Calculated properties

tetragonal CSi5N8 in No. 82 was studied in GFN1-xTB (tight binding), where its transverse speed of sound in a polycrystal equals 5.861 km/s and its elastic Debye temperature equals 920.7 K.